Computed values

Crystal  Case  Functional  Volume [Å³ per atom]
MoSi2-type Au₂Al  at 4 GPa  EAM (force field)  16.8